Simulation summary

DFT-PBEsol predicts that a neutral O vacancy (2-fold site) in K3ScV2O8 [P-3m1] (42-atom cell) has a theoretical widest gap near the Fermi level of 1.826 eV and a theoretical gap between filled and empty levels of 0.000 eV.
DFT-HSE06 predicts that B at the C position in hexagonal MgCN2 [P63/mmc, hexagonal] (doped with 12.5% boron) has a theoretical widest gap near the Fermi level of 4.361 eV, a theoretical gap between filled and empty levels of 0.000 eV, a net spin moment of the cell of 1 μB and a largest spin moment on one atom of 0.199 μB.
When undoped CuAlSe2 (I-42d) is measured, the band gap is 2.7 eV. DFT-HSE06 gives Sn at the Se position in chalcopyrite CuAlSe2 [I-42d, tetragonal] (sublattice concentration 1/16) a theoretical widest gap near the Fermi level of 0.667 eV, a theoretical gap between filled and empty levels of 0.000 eV, a net spin moment of the cell of 0.000 μB and a largest spin moment on one atom of 0.000 μB.
DFT-HSE06 gives Cd at the Tl position (9-fold site) in tetragonal GdTl9Te6 [I4/m, tetragonal] (sublattice concentration 1/18) a theoretical widest gap near the Fermi level of 0.313 eV and a theoretical gap between filled and empty levels of 0.000 eV.
DFT-HSE06 predicts that monoclinic CaInO2Cl [C2/m, monoclinic] has a theoretical widest gap near the Fermi level of 4.366 eV and a theoretical gap between filled and empty levels of 4.366 eV.
DD-RSH-CAM predicts that As substituting for C in BaCF [C2/m] (1 in 8) (remark: doubtful) has a theoretical widest gap near the Fermi level of 2.296 eV.
DFT-HSE06 predicts that In at the Hg position in tetragonal AgHg2AlTe4 [I-42m, tetragonal] (doped with 10% indium) has a theoretical widest gap near the Fermi level of 0.835 eV and a theoretical gap between filled and empty levels of 0.000 eV.
HSE06+D3(BJ) gives monoclinic CdHg2S2Se [C2, monoclinic] a theoretical widest gap near the Fermi level of 1.712 eV and a theoretical gap between filled and empty levels of 1.712 eV.
WC predicts that a neutral Al-on-P antisite (site 7 of 8) in Ga3Al5P8 [R3m] (48-atom cell) has a theoretical widest gap near the Fermi level of 0.357 eV and a theoretical gap between filled and empty levels of 0.000 eV.
DFT-HSE06 gives Sn at the In position (site 1 of 2) in orthorhombic In4GaAlAs6 [C222, orthorhombic] (sublattice concentration 1/8) a theoretical widest gap near the Fermi level of 0.485 eV and a theoretical gap between filled and empty levels of 0.000 eV.
HISS predicts that RbK2Mn2F7 [I4/mmm] (remark: not the ground state) has a theoretical widest gap near the Fermi level of 5.034 eV, a theoretical gap between filled and empty levels of 5.034 eV and a largest spin moment on one atom of 4.455 μB.
DFT-PBEsol predicts that orthorhombic Ba3Sr4O7 [Immm, orthorhombic] has a theoretical widest gap near the Fermi level of 2.295 eV and a theoretical gap between filled and empty levels of 2.295 eV.
r2SCAN+rVV10 gives orthorhombic ordered Sr0.5Ca0.5HfO3 [Imm2, orthorhombic] a theoretical widest gap near the Fermi level of 4.682 eV and a theoretical gap between filled and empty levels of 4.682 eV.
DD-r2SCANH gives Ga at the Pb position in cubic TiPdPb [F-43m, cubic] (sublattice concentration 1/8) (remark: doubtful) a theoretical widest gap near the Fermi level of 0.468 eV, a net spin moment of the cell of 0.250 μB and a largest spin moment on one atom of 0.072 μB.
DFT-r2SCAN predicts that Ge substituting for As in AsOF [P21/c] (1 in 8) has a theoretical widest gap near the Fermi level of 2.446 eV and a theoretical gap between filled and empty levels of 1.544 eV.
RS-DDH predicts that Ga at the Al position (site 6 of 6) in monoclinic Al6N2P3As [Cm, monoclinic] (sublattice concentration 1/18) has a theoretical widest gap near the Fermi level of 1.375 eV and a theoretical gap between filled and empty levels of 1.375 eV.